We ran r²SCAN on Fe₃La₂O₇ (space group #4) and found that its volumetric mass density is 5.49 g/cc, its energy relative to the most stable decomposition products is 84 meV atom⁻¹ and its cohesive energy E_c is 5.96 eV/atom. When B₂₇Li₄Mo₄Nb₄W (space group #157) is calculated with r²SCAN, the computed VBM–CBM gap is 0.00 eV. When CZr₉ (space group #164) is calculated with r²SCAN, the cell volume per atom is 21.7 A^3/atom. We ran r²SCAN+U on BaCo2RuO5 (space group R-3m) and found that its volumetric mass density is 6.19 g/cc, its energy relative to the most stable decomposition products is 63 meV atom⁻¹ and its density of states at the Fermi energy is 0.26 per eV per atom.